ωB97M-V//ωB97X-D3(BJ) gives the gas-phase dissociative ionization e⁻ + SnCl2(OMe) → SnCl2⁺ + OCH3 + 2 e⁻ (remark: not checked against measurements) a thermochemical reaction threshold ΔE(0 K) of 11.20 eV.
harmonic transition-state theory on RPBE//rev-vdW-DF2 predicts that splitting of chemisorbed WOCl2 into adsorbed WOCl and a chlorine adatom on Si-terminated WSi2(112) with the tetragonal structure has a log10 of the forward rate constant in s⁻¹ at 200 °C of 12.5, a log10 of the forward rate constant in s⁻¹ at 300 °C of 12.6, a log10 of the forward rate constant in s⁻¹ at 400 °C of 12.6 and a log10 of the reverse rate coefficient in s⁻¹ per surface site at 300 °C, for unit coverages of the reacting species of 0.5.
LAK + Boltzmann transport with a constant mean free path predicts that hexagonal PdSrAs (P6_3/mmc) (r2SCAN lattice parameters and atomic positions) (remark: not checked against measurements) has an orbital contribution to the transverse MR ratio (3-axis avg., B·λ = 100 T·nm) of 0.57 %, an orbital contribution to the transverse MR ratio (3-axis avg., B·λ = 1000 T·nm) of 30 %, a longitudinal orbital MR (three-axis average, field × mean free path = 100 T nm) of 0.11 % and a longitudinal orbital MR (three-axis average, field × mean free path = 1000 T nm) of 2.3 %.
HSE06 predicts that one added water molecule (whole or as two hydroxyls) in amorphous InGaZnO4 (cooled at 3 K/ps) (mean over sites beside voids, Fermi level at the conduction band minimum, against water vapour) (remark: a learned potential made the glass; not checked against measurements, and a related check on crystals missed; without dispersion) has a formation energy (charge 0, as two hydroxyls) of -0.87 eV and a formation energy (charge 0, as a whole molecule) of -0.25 eV.
PBE0-D3(BJ)//ωB97X-D3(BJ) gives gaseous SiEt(OMe) (name: ethyl(methoxo)silicon) (remark: not checked against measurements) a vertical ionisation energy (VIE) of 8.01 eV, a first adiabatic ionization energy of 7.58 eV, an EA (adiabatic) of 0.30 eV and a vertical photodetachment energy of the anion of 0.47 eV.
ωB97M-V//ωB97X-D3(BJ) predicts that bond cleavage in gaseous RhOBr2⁻ yielding RhBr2⁻ and a neutral O atom (remark: not checked against measurements; unsure, as CCSD(T) disagrees) has a fragmentation energy at 0 K of 3.34 eV.
ωB97M-V//r2SCAN+rVV10 predicts that the reaction O-H* + AlMe2(OiPr) → O-AlMe2* + iPrOH (AlMe2(OiPr) = isopropoxodimethylaluminium) at a full inhibitor layer of aniline (bound by aniline + OH* → C6H6N* + H2O; 4.5 per nm²) on amorphous Al2O3 surface with an OH density of 7.2 nm⁻² (lateral cell area: 1.11 nm²) (remark: not checked against measurements; one patch of a glass that a learned potential made; the slab has a lower form) has a reaction energy to the adsorbed products, relative to the separated reactants of -0.96 eV and a reaction energy to the fully separated products, referenced to the separated reactants of -0.92 eV.
r2SCAN+rVV10 on rescaled rev-vdW-DF2 geometries gives one iridium atom incorporated on the silicon sublattice in the outermost plane of the silicon-terminated (111) face of CoSi2 (Ir displaced from the lattice site after relaxation) (remark: the same calculation in rev-vdW-DF2 missed its lab check on pure metals; the thin clean slab is slightly more stable with its upper planes slid) an E_f(Ir_Si) with respect to solid Ir and Si of 0.60 eV and a ΔE_seg (this site minus the equivalent site at 6.1 Å depth) of 0.19 eV.
r2SCAN+rVV10 gives the reaction SiH3CH3(g) → SiH2CH3* + H* (dissociative adsorption; SiH2CH3 goes to the Si rest atom and H to the Si adatom) at an adatom and the nearest rest atom (bare Si and bare Si) on clean Si(111)-2×2 with adatoms (1.54 nm² cell) a Si-Si bond length of the newly formed bond in the product of 2.35 Å and a d(H-Si) of the new bond, product of 1.50 Å.
r2SCAN+rVV10 predicts that a 2-atom Ti cluster on bare GaAs(110) (lowest form found, including any reaction with the surface) (remark: this method missed its lab check; it reacts with the surface, and a lower structure may well be missing) has an energy released per atom when isolated adatoms aggregate into the cluster (positive if exothermic) of 0.42 eV, an E_f/atom, referenced to the bulk metal of 0.76 eV and an average energy per atom needed to remove all atoms of the cluster from the surface to vacuum as free atoms of 4.12 eV.
transition-state theory on rev-vdW-DF2//r2SCAN+rVV10 gives the reaction [C5H4N]* + Hf(NEtMe)4 → NEtMe* + [C5H4N]Hf(NEtMe)3* (Hf(NEtMe)4 = tetrakis(ethylmethylamido)hafnium) at a full inhibitor layer of pyridine (bound by pyridine → C5H4N* + ½ H2; 4.7 per nm²), less one molecule per cell, on bare Cu(111) (1.48 nm² cell, gas at 10 Pa) (remark: not checked against measurements; a surface atom is drawn up, over an unknown barrier; from a constrained structure, not a true saddle; the final products' energy is unknown; with estimated vibrations) a base-10 logarithm of the per-site net rate in s⁻¹ at 150 °C, assuming no competing reactions of -28.1, a base-10 logarithm of the per-site net rate in s⁻¹ at 250 °C, assuming no competing reactions of -23.6 and a base-10 logarithm of the per-site net rate in s⁻¹ at 350 °C, assuming no competing reactions of -20.4.
RPBE//r2SCAN+rVV10 predicts that the reaction Hthd → thd* + H* (by O-H scission, with the H going to the surface's N; Hthd = 2,2,6,6-tetramethyl-3,5-heptanedione (enol)) on bare TiN(100) (1.78 nm² cell) (remark: not checked against measurements) has a reaction energy to the adsorbed products, relative to the separated reactants of -0.04 eV.